P63/mcm Hf5Al3N(0001) on P4/mmm MnPt(110) | r2SCAN+rVV10 | ideal work of separation (W_sep): 4.21 J m⁻² | shortest distance across the interface: 2.46 angstrom | work function of the film minus that of the substrate: -0.0281 eV
F-43m Li2AgSb(110) on F-43m CdTe(110) | r2SCAN+rVV10 | ideal work of separation (W_sep): 0.960 J m⁻² | shortest distance across the interface: 2.79 angstrom | potential step due to the interface dipole: 0.115 eV
CuS(0001) [P6₃/mmc]/Cu(111) [Fm-3m] junction | r2SCAN+rVV10 | ideal work of separation (W_sep): 1.74 J m⁻² | shortest distance across the interface: 2.31 angstrom | work function of the film minus that of the substrate: 0.774 eV
BP(110) [F-43m]/Lu₂SiO₅(20-1) [C2/c] junction | r2SCAN+rVV10 | ideal work of separation (W_sep): 1.24 J m⁻² | shortest distance across the interface: 1.51 angstrom | potential step due to the interface dipole: 1.42 eV
Bi₂Se₃O₁₀(100) [C2/c]/ZnS(110) [F-43m] junction | r2SCAN+rVV10 | ideal work of separation (W_sep): 0.362 J m⁻² | shortest distance across the interface: 2.08 angstrom | potential step due to the interface dipole: 0.353 eV
Immm CsS(101) on Pm-3m BaSnO3(110) | r2SCAN+rVV10 | ideal work of separation (W_sep): 0.714 J m⁻² | shortest distance across the interface: 2.71 angstrom | potential step due to the interface dipole: -3.24 eV
Sn(101) [I4₁/amd]/Pt₃Si(11-1) [C2/m] junction, fit 3 | r2SCAN+rVV10 | ideal work of separation (W_sep): 2.32 J m⁻² | shortest distance across the interface: 2.62 angstrom | work function of the film minus that of the substrate: -1.12 eV
Pd(100) [Fm-3m]/InGa₃N₄(010) [Cm] [wurtzite (11-20)] junction | r2SCAN+rVV10 (remark: this method failed a lab check: work of separation) | ideal work of separation (W_sep): 2.51 J m⁻²
Im-3m Li(111) on P63/mmc Ho(0001) | r2SCAN+rVV10 | ideal work of separation (W_sep): 1.39 J m⁻² | shortest distance across the interface: 2.95 angstrom | work function of the film minus that of the substrate: -0.479 eV
Pt₃Te₄(0001) [R-3m]/Ni(100) [Fm-3m] junction, fit 2 | r2SCAN+rVV10 | ideal work of separation (W_sep): 2.11 J m⁻² | shortest distance across the interface: 2.36 angstrom | work function of the film minus that of the substrate: -0.253 eV
CuZn(110)/SiO₂(0001) (quartz type) interface | r2SCAN+rVV10 (remark: this method failed a lab check: a work of adhesion's change between two substrates) | separation work: 0.280 J m⁻² | work of adhesion W_ad (at most 2γ_metal): 0.285 J m⁻² | wetting angle θ: 145 °
MoSe₂(0001) [P6₃/mmc]/GaS(0001) [P6₃/mmc] junction | r2SCAN+rVV10 | ideal work of separation (W_sep): 0.269 J m⁻² | shortest distance across the interface: 3.52 angstrom | potential step due to the interface dipole: 0.0246 eV